Computed values

## amorphous SiO2 with a methylated surface, used as a model of SiOCH, having 2.8 Si-CH3 and 1.4 OH per square nanometer, reaction O-H* + Hf(NMe2)4 → O-Hf(NMe2)3* + HNMe2 (Hf(NMe2)4 = tetrakis(dimethylamido)hafnium) at a full inhibitor layer of acetic acid (bound by AcOH + OH* → C2H3O2* + H2O; 0.7 per nm²), supercell area of 1.45 nm²
optB88-vdW//r2SCAN+rVV10 results
remark: not checked against measurements; one patch of a glass that a learned potential made; the slab may have a lower form; the top may be a constrained point on the way into the layer
transition-state energy (relative to the separated reactants): -0.59 eV